{"compound": "gas-phase dissociative ionization e⁻ + Mo(NtBu)Cl2 → Mo(NtBu)Cl + Cl⁺ + 2 e⁻", "method": "r2SCAN-D4//ωB97X-D3(BJ)", "remark": "not checked against measurements", "thermodynamic threshold (T = 0 K) [eV]": 17.29}
{"compound": "gas-phase ion-pair formation e⁻ + IrCp(C2H4)(CO) → Ir(C2H4)(CO)⁺ + Cp⁻ + e⁻", "method": "B2GP-PLYP-D3(BJ)//ωB97X-D3(BJ)", "remark": "not checked against measurements", "thermodynamic threshold (T = 0 K) [eV]": 10.27}
{"compound": "the gas-phase dissociative ionization e⁻ + MoCpMe(CO) → MoCpMe + CO⁺ + 2 e⁻", "method": "r2SCAN-D4//ωB97X-D3(BJ)", "remark": "not checked against measurements; a ground state's spin is unsure", "thermodynamic threshold (T = 0 K) [eV]": 15.77}
{"compound": "the gas-phase ion-pair formation e⁻ + GeH3(NCO) → GeH3⁺ + NCO⁻ + e⁻", "method": "ωB97M-V//ωB97X-D3(BJ)", "remark": "not checked against measurements", "thermodynamic threshold (T = 0 K) [eV]": 8.54}
{"compound": "Zr(NH2)2 + Cl⁺ + 2e⁻ channel in the electron ionization of gas-phase ZrCl(NH2)2", "method": "CCSD(T)//ωB97X-D3(BJ)", "remark": "not checked against measurements; a ground state's spin is unsure", "thermodynamic threshold (T = 0 K) [eV]": 18.37}
{"compound": "gas-phase dissociative electron attachment e⁻ + AlMe2(acac) → AlMe2 + acac⁻", "system": "acac: acetylacetonato", "method": "r2SCAN-D4//ωB97X-D3(BJ)", "remark": "not checked against measurements", "thermodynamic threshold (T = 0 K) [eV]": 3.08}
{"compound": "dissociative ionization of gas-phase PFBr by electron impact to give PBr⁺ + F + 2e⁻", "method": "CCSD(T)//ωB97X-D3(BJ)", "remark": "not checked against measurements", "thermodynamic threshold (T = 0 K) [eV]": 13.69}
{"compound": "gas-phase dissociative electron attachment e⁻ + Et2O → OEt + C2H5⁻", "system": "parent molecule: diethyl ether", "method": "ωB97M-V//ωB97X-D3(BJ)", "remark": "not checked against measurements; a structure keeps a stray imaginary mode", "thermodynamic threshold (T = 0 K) [eV]": 3.77}
{"compound": "gas-phase dissociative electron attachment e⁻ + SbMe2(NCO) → SbMe2⁻ + NCO", "method": "PBE0-D3(BJ)//ωB97X-D3(BJ)", "remark": "not checked against measurements", "thermodynamic threshold (T = 0 K) [eV]": 2.71}
{"compound": "gas-phase dissociative electron attachment e⁻ + Et2S2 → CH3CH2S⁻ + CH3CH2S", "system": "parent molecule: diethyl disulfide", "method": "r2SCAN-D4//ωB97X-D3(BJ)", "remark": "not checked against measurements", "thermodynamic threshold (T = 0 K) [eV]": 0.89}
{"compound": "gas-phase dissociative electron attachment e⁻ + SnMe(NH2) → SnMe + NH2⁻", "method": "PBE0-D3(BJ)//ωB97X-D3(BJ)", "remark": "not checked against measurements", "thermodynamic threshold (T = 0 K) [eV]": 2.61}
{"compound": "electron-impact cracking of La(SH)3 gas to La(SH)2⁺ + SH + 2e⁻", "method": "r2SCAN-D4//ωB97X-D3(BJ)", "remark": "not checked against measurements", "thermodynamic threshold (T = 0 K) [eV]": 9.59}
{"compound": "the gas-phase dissociative ionization e⁻ + TeCl(OEt) → Te(OEt) + Cl⁺ + 2 e⁻", "method": "CCSD(T)//ωB97X-D3(BJ)", "remark": "not checked against measurements", "thermodynamic threshold (T = 0 K) [eV]": 15.64}
{"compound": "SF5CF2 + F⁺ + 2e⁻ channel in the electron ionization of gas-phase CF3SF5", "system": "parent molecule: trifluoromethylsulfur pentafluoride", "method": "ωB97M-V//ωB97X-D3(BJ)", "remark": "not checked against measurements", "thermodynamic threshold (T = 0 K) [eV]": 22.70}
{"compound": "gas-phase dissociative ionization e⁻ + BH2(OtBu) → BH2 + OtBu⁺ (rearranged) + 2 e⁻", "method": "r2SCAN-D4//ωB97X-D3(BJ)", "remark": "not checked against measurements", "thermodynamic threshold (T = 0 K) [eV]": 11.64}
{"compound": "gas-phase dissociative ionization e⁻ + LaMe2 → LaMe + CH3⁺ + 2 e⁻", "method": "r2SCAN-D4//ωB97X-D3(BJ)", "remark": "not checked against measurements", "thermodynamic threshold (T = 0 K) [eV]": 12.56}
{"compound": "the gas-phase ion-pair formation e⁻ + BF(OH)2 → B(OH)2⁺ + F⁻ + e⁻", "method": "CCSD(T)//ωB97X-D3(BJ)", "remark": "not checked against measurements", "thermodynamic threshold (T = 0 K) [eV]": 10.70}
{"compound": "the gas-phase dissociative ionization e⁻ + Mo(CO)3(PMe3) → Mo(CO)2(PMe3) + CO⁺ + 2 e⁻", "method": "r2SCAN-D4//ωB97X-D3(BJ)", "remark": "not checked against measurements", "thermodynamic threshold (T = 0 K) [eV]": 15.93}
{"compound": "gas-phase dissociative ionization e⁻ + GeF4(NCMe) → GeF4⁺ + MeCN + 2 e⁻", "system": "NCMe: acetonitrile", "method": "PBE0-D3(BJ)//ωB97X-D3(BJ)", "remark": "not checked against measurements", "thermodynamic threshold (T = 0 K) [eV]": 14.84}
{"compound": "electron-impact fragmentation of RuBr2(CO)3 gas into the anion RuBr2(CO)2⁻ and the cation CO⁺", "method": "B2GP-PLYP-D3(BJ)//ωB97X-D3(BJ)", "remark": "not checked against measurements", "thermodynamic threshold (T = 0 K) [eV]": 12.19}
{"compound": "gas-phase ion-pair formation e⁻ + Rh(hfac)(CO) → Rh(CO)⁺ + hfac⁻ + e⁻", "system": "hfac: hexafluoroacetylacetonato", "method": "PBE0-D3(BJ)//ωB97X-D3(BJ)", "remark": "not checked against measurements", "thermodynamic threshold (T = 0 K) [eV]": 7.48}
{"compound": "gas-phase ion-pair dissociation e⁻ + SiH2(CO) → SiH(CO)⁺ + H⁻ + e⁻", "method": "ωB97M-V//ωB97X-D3(BJ)", "remark": "not checked against measurements", "thermodynamic threshold (T = 0 K) [eV]": 10.16}
{"compound": "the gas-phase ion-pair formation e⁻ + Si(vinyl)F2 → SiF2⁻ + C2H3⁺ + e⁻", "method": "r2SCAN-D4//ωB97X-D3(BJ)", "remark": "not checked against measurements", "thermodynamic threshold (T = 0 K) [eV]": 10.49}
{"compound": "the gas-phase ion-pair formation e⁻ + InH3(NCMe) → InH2(NCMe)⁺ + H⁻ + e⁻", "system": "NCMe: acetonitrile", "method": "PBE0-D3(BJ)//ωB97X-D3(BJ)", "remark": "not checked against measurements", "thermodynamic threshold (T = 0 K) [eV]": 7.77}
{"compound": "dissociative ionization of gas-phase GeF3Cl by electron impact to give GeF2Cl⁺ + F + 2e⁻", "method": "CCSD(T)//ωB97X-D3(BJ)", "remark": "not checked against measurements", "thermodynamic threshold (T = 0 K) [eV]": 14.71}
{"compound": "gas-phase ion-pair formation e⁻ + GaMe2(tBu) → GaMe2⁻ + tBu⁺ + e⁻", "method": "ωB97M-V//ωB97X-D3(BJ)", "remark": "not checked against measurements", "thermodynamic threshold (T = 0 K) [eV]": 8.36}
{"compound": "gas-phase dissociative ionization e⁻ + ZrCp(NMe2) → Zr(NMe2)⁺ (rearranged) + Cp + 2 e⁻", "method": "B2GP-PLYP-D3(BJ)//ωB97X-D3(BJ)", "remark": "not checked against measurements", "thermodynamic threshold (T = 0 K) [eV]": 10.22}
{"compound": "reaction SnCl2Br2(g) + e⁻ → SnCl2Br(g) + Br⁻(g)", "method": "r2SCAN-D4//ωB97X-D3(BJ)", "remark": "not checked against measurements", "thermodynamic threshold (T = 0 K) [eV]": -0.39}
{"compound": "gas-phase dissociative ionization e⁻ + GaCl2(OiPr) → GaCl2⁺ + OiPr + 2 e⁻", "method": "B2GP-PLYP-D3(BJ)//ωB97X-D3(BJ)", "remark": "not checked against measurements", "thermodynamic threshold (T = 0 K) [eV]": 11.95}
{"compound": "the gas-phase dissociative electron attachment e⁻ + MnBr(CO)3 → Mn(CO)3⁻ + Br", "method": "B2GP-PLYP-D3(BJ)//ωB97X-D3(BJ)", "remark": "not checked against measurements; the double hybrid and the other functionals disagree; a ground state's spin is unsure", "thermodynamic threshold (T = 0 K) [eV]": 3.75}
{"compound": "CrBr3 + O⁺ + 2e⁻ channel in the electron ionization of gas-phase CrOBr3", "method": "ωB97M-V//ωB97X-D3(BJ)", "remark": "not checked against measurements; unsure, as CCSD(T) disagrees", "thermodynamic threshold (T = 0 K) [eV]": 17.40}
{"compound": "the gas-phase dissociative electron attachment e⁻ + IrCl(OH) → Ir(OH)⁻ + Cl", "method": "CCSD(T)//ωB97X-D3(BJ)", "remark": "not checked against measurements; a ground state's spin is unsure", "thermodynamic threshold (T = 0 K) [eV]": 2.59}